DFT results

crystal & symmetry & functional & calculated energy band gap [eV] \\
\hline
CaGe$_{2}$O$_{5}$ & No. 55 & HSE06 & 4.88 \\